DFT results

Compound	Space group	Case	Method	Remark	Result
orthorhombic VNbS4	No. 65	-	GGA-PBEsol	-	longest distance from Nb to its first shell of neighbours 2.478 Å
orthorhombic NbWMoSi6	No. 42	+2.4% biaxial strain in the (001) plane	r²SCAN	-	longest distance from Nb to its first shell of neighbours 2.718 Å; strain normal to the (001) plane -0.762 %
orthorhombic HfTa2NbN4	No. 65	-	GGA-PBE	-	longest distance from Nb to its first shell of neighbours 2.242 Å
orthorhombic VNbO4	No. 65	-1% biaxial strain in the (100) plane	GGA-PBE	-	longest distance from Nb to its first shell of neighbours 2.008 Å; strain normal to the (100) plane 0.344 %
monoclinic NbWMo2	No. 6	+1.5% biaxial strain in the (001) plane	GGA-PBE	-	longest distance from Nb to its first shell of neighbours 2.835 Å; strain normal to the (001) plane -1.373 %
TaNb3P4	C2	-3% biaxial strain in the (010) plane	GGA-PBEsol	-	longest distance from Nb to its first shell of neighbours 2.501 Å; strain normal to the (010) plane 3.053 %
orthorhombic ordered Ta0.75Nb0.25C	No. 25	+1.5% uniaxial strain along [001]	GGA-PBE	-	longest distance from Nb to its first shell of neighbours 2.299 Å; mean transverse strain -0.305 %
orthorhombic ScNbO4	No. 65	-0.75% uniaxial strain along [100]	GGA-PBE	-	longest distance from Nb to its first shell of neighbours 2.032 Å; mean transverse strain 0.109 %
monoclinic Nb6C5	C2/m	+1.5% biaxial strain in the (010) plane	GGA-PBEsol	-	longest distance from Nb to its first shell of neighbours 2.290 Å; strain normal to the (010) plane -0.895 %
orthorhombic NbNi3	No. 59	-	GGA-PBE	-	longest distance from Nb to its first shell of neighbours 2.641 Å
orthorhombic Nb2O5	No. 65	-1% uniaxial strain along [001]	GGA-PBEsol	-	longest distance from Nb to its first shell of neighbours 2.222 Å; mean transverse strain 0.080 %
monoclinic ordered NbAs0.125P0.875	No. 5	-0.75% biaxial strain in the (001) plane	GGA-PBE	-	longest distance from Nb to its first shell of neighbours 2.607 Å; strain normal to the (001) plane 0.321 %
NbW	Cmmm	at 12 GPa	GGA-PBE	-	longest distance from Nb to its first shell of neighbours 2.768 Å; change in volume -4.537 %
monoclinic LaYNb2O8	No. 3	-	r²SCAN	doubtful: the result may have an error that comes from the set-up or the analysis	longest distance from Nb to its first shell of neighbours 2.274 Å
orthorhombic Ta2Nb4AsP5	No. 44	-1.5% biaxial strain in the (001) plane	GGA-PBEsol	-	longest distance from Nb to its first shell of neighbours 2.587 Å; strain normal to the (001) plane 1.604 %
monoclinic TaNb2P3	No. 8	-3% uniaxial strain along [010]	GGA-PBEsol	-	longest distance from Nb to its first shell of neighbours 2.524 Å; mean transverse strain 1.013 %